Calculated properties

According to HSE06, a 2D slab of ordered NbS$_{1.5}$Te$_{0.5}$ (+1.6% uniaxial strain along a shortest lattice vector, other dimensions held) has a DOS within ~0.2 eV of E$_F$ of 0.388 states/eV per atom, a strain energy per atom of 2.264 meV atom⁻¹ and a σ$_{2D}$ (uniaxial, tensile positive) of 1.465 N/m.

According to LDA, ruthenium tetraoxide (C2/c, monoclinic) (+0.75% uniaxial strain along [100]) has a calculated minimum vertical band gap of 2.433 eV.

At the r2SCAN level, tantalum monophosphide (I4$_1$md, tetragonal) shows a Voigt–Reuss–Hill shear modulus of 123.1 GPa, an E$_{VRH}$ of 310.1 GPa, an elastic constant C$_{11}$ of 370.9 GPa, an elastic constant C$_{12}$ of 171.9 GPa, an elastic constant C$_{13}$ of 137.9 GPa and an elastic constant C$_{33}$ of 309.7 GPa.

At the HSE06 level, Ba4 O11 Zr4 (Amm2, orthorhombic) (remark: doubtful) shows a calculated minimum vertical band gap of 1.072 eV.

At the PBEsol level, Mo2 Ta1 Ti1 W2 (I4/mmm, tetragonal) shows a DOS within ~0.4 eV of E$_F$ of 0.777 states/eV per atom.

According to optPBE-vdW, manganese disulphide (P6$_3$mc, hexagonal) has a formation enthalpy of -0.72 eV per atom. Experimentally, MnS2 (hauerite, Pa-3) has a formation enthalpy of -223.8 kJ/mol (298 K).

At the HSEsol level, Ge3 Pb1 (P$\bar{4}$m2, tetragonal) (on the lattice of SnGe3) shows a DOS within ~0.2 eV of E$_F$ of 0.027 states/eV per atom.

According to PET-OMAD-S (machine-learned potential), Ba1 Cu2 Pt3 (P6/mmm, hexagonal) has a Voigt–Reuss–Hill shear modulus of 59.83 GPa, an E$_{VRH}$ of 156.0 GPa, an elastic constant C$_{11}$ of 211.1 GPa, an elastic constant C$_{12}$ of 90.53 GPa, an elastic constant C$_{13}$ of 91.36 GPa and an elastic constant C$_{33}$ of 225.0 GPa.

At the HSE06 level, Au1 Ti2 V1 (P4$_2$/mmc, tetragonal) shows a DOS within ~0.2 eV of E$_F$ of 0.579 states/eV per atom, a Voigt–Reuss–Hill shear modulus of 99.23 GPa, an E$_{VRH}$ of 249.3 GPa, an elastic constant C$_{11}$ of 314.3 GPa, an elastic constant C$_{12}$ of 83.87 GPa and an elastic constant C$_{13}$ of 95.02 GPa.

According to MACE-MPA-0 (machine-learned potential), Fe1 Rh4 Sn1 Zn2 (P4/mmm, tetragonal) has a compression modulus of 179 GPa.

At the SCAN+rVV10 level, Cu2HgGeSe3Te (Cm) shows a DOS within ~0.2 eV of E$_F$ of 0.055 states/eV per atom.

At the PET-MAD-S 1.6 (machine-learned potential) level, Hg1 Mg3 S6 Zn2 (P1, triclinic) (Cm order with 40% unlike pairs) shows an E$_{rel}$ (reference: Cm ordering, 33% unlike pairs) of 1.588 meV atom⁻¹.

According to SOGGA, Fe1 Nb2 Ni9 (P4/mmm, tetragonal) has a DOS within ~0.4 eV of E$_F$ of 1.133 states/eV per atom, a spin polarisation of the electronic states near the Fermi level of -26.90 % and a largest local spin magnetic moment μ$_{spin}$ of 2.976 Bohr magnetons.

According to r2SCAN+rVV10, Bi1 P1 Te3 (R3m, rhombohedral) has an electron effective mass m* of 0.14 m_0.

According to TASK, InGaS2Se (Cm) has an electron effective mass m* of 0.28 m_0.

According to PET-OMat-S (machine-learned potential), Ge7 Si4 Sn3 (R3m, rhombohedral) (R3m order with 14% unlike pairs) has an atomic volume of 25.2 Å³ per atom.

At the PBEsol+DMFT level, Nb1 O5 Ta3 (Cm, monoclinic) shows a largest screened d-shell local moment in the paramagnetic phase of 0.062 Bohr magnetons, a max. instantaneous d moment of 1.557 Bohr magnetons and a quasiparticle mass renormalisation of 1.028.

At the r2SCAN level, La4 Pd1 Pt3 Si4 (C2, monoclinic) (-1% biaxial strain in the (001) plane) shows a cell length a of 5.985 Å, a b-axis lattice constant of 14.48 Å, a cell parameter along the c axis of 6.108 Å, a crystallographic density D$_x$ of 8.530 g/cm3, an average nearest-neighbour interatomic distance of 2.679 Å and a smallest first-neighbour distance of lanthanum of 3.159 Å.

At the r2SCAN level, Ag3 Br8 Cu1 (R$\bar{3}$m, rhombohedral) (at 2 GPa) shows an atomic volume of 24.5 Å³ per atom.

According to LDA, Br1 Ca2 N2 (C2/c, monoclinic) (-1% biaxial strain in the (010) plane) has a calculated band gap of 0.00 eV.

According to TPSSh, C$_{16}$H$_{24}$F$_4$CuN$_2$ (C2, monoclinic) has a calculated band gap of 3.35 eV.

According to PBEsol, Hg1 Mg1 Te4 Zn2 (I$\bar{4}$, tetragonal) has an atomic volume of 30.7 Å³ per atom.

At the vdW-DF-C09 level, Hg1 Mg2 Se1 Te3 Zn1 (Pm, monoclinic) shows a calculated band gap of 1.00 eV.

At the HSE06+D3(BJ) level, C$_2$H$_9$N$_{11}$O$_8$ (C2/c, monoclinic) (at 1 GPa) shows a calculated band gap of 4.59 eV.